r²SCAN gives a neutral C interstitial in CoNiSi4 (Pmmn) (24-atom cell, from the pure elements) (remark: doubtful: it includes the strain energy of another functional's geometry) a formation energy of 4.34 eV.
HSE gives P3 S1 Se4 Y8 (R-3m) a density of states within about 0.4 eV of the Fermi level of 0.292 states/eV per atom.
GGA-PBEsol gives N substituting for C in Ti4AuZnC2 (P-6m2) (1 in 8) a substitution energy of -2.28 eV.
GAM gives a neutral In vacancy (next to 1 Hg and 5 Te) in In4HgTe3 (P2/c) (32-atom cell) a density of states within about 0.4 eV of the Fermi level of 0.381 states/eV per atom.